DFT results

Task: estimate the MACE-MPA-0 (machine-learned potential) result for the hexagonal Y3Rh2Au3 (10-10) surface (space group P-62m) (18.5 Å thick).
Answer: surface energy 1.3 J m-2